Within optB88-vdW, the (110) surface of V2In (I4/mmm) (4.5 Å film) is found to have a DOS within ~0.2 eV of EF of 1.171 states/eV per atom. Mn2Zr2CGe2 (I4/mmm, no. 139) was studied in HSE03, where its DOS within ~0.2 eV of EF equals 0.339 states/eV per atom, its spin polarisation near the Fermi level equals -37.47 % and its largest local magnetic moment (spin contribution) equals 3.439 Bohr magnetons. the (0 1 0) Ag2NiGaF8 surface (Cmmm, no. 65) (7.4 Å thick film) was studied in DFT (PBEsol), where its DOS within ~0.2 eV of EF equals 0.437 states/eV per atom, its spin polarisation near the Fermi level equals -24.66 % and its largest local magnetic moment (spin contribution) equals 1.263 Bohr magnetons. The (001) surface of Ba2AuO4 (I4/mmm) (19.3 Å film) was studied in DFT-LDA, where its DOS within ~0.2 eV of EF equals 0.169 states/eV per atom. Within r2SCAN+SOC, PtAuCuIn (I-4m2, no. 119) is found to have a DOS within ~0.2 eV of EF of 0.279 states/eV per atom and a mean Fermi velocity ⟨vF⟩ of 9.840 10⁵ m/s. The (100) surface of Ca2Pd3Sb2 (C2/m) (9.9 Å film) was studied in r2SCAN meta-GGA, where its DOS within ~0.2 eV of EF equals 0.472 states/eV per atom. the (1 0 0) V3Co7 surface (C2/m, no. 12) (18.6 Å thick film) was studied in HSE06 hybrid DFT (remark: doubtful: the cells may be in different spin or electronic states, so their differences needn't come from the stated change), where its DOS within ~0.2 eV of EF equals 0.420 states/eV per atom. Within optB88-vdW, the (001) surface of Au3Cu2 (C2/m) (8.9 Å film) (remark: doubtful: the k-mesh, or the interpolation on it, may be too coarse) is found to have a DOS within ~0.2 eV of EF of 0.271 states/eV per atom. BaPt2AsSb (P21/m, no. 11) was studied in r2SCAN-L (remark: doubtful), where its DOS within ~0.2 eV of EF equals 0.480 states/eV per atom. The (11-20) surface of ZrAuGa (P63mc) (4.4 Å film) was studied in r2SCAN+SOC (remark: doubtful), where its DOS within ~0.2 eV of EF equals 0.797 states/eV per atom. the (11-20) LaNi2In surface (P63/mmc, no. 194) (11.0 Å thick film) was studied in r2SCAN meta-GGA, where its DOS within ~0.2 eV of EF equals 0.678 states/eV per atom. Within r2SCAN+rVV10+SOC, the (11-20) Zr4Sn2CN surface (P-3m1, no. 164) (8.3 Å thick film) is found to have a DOS within ~0.2 eV of EF of 0.457 states/eV per atom.